Calculated properties

* LaAgCdSb<sub>2</sub> (P3m1, #156): HSE06 V/N 28.7 A^3/atom